DFT results

monoclinic gallium oxide, defect pair of zirconium substituting for gallium and hydrogen at an interstitial site, charge 0, at a 6-fold site of Ga, Cs symmetry | PBEsol at r2SCAN's lattice | mean H–Ga distance over 2 neighbors of the defect H atom in a 80-site cell with one k-point: 1.847 Å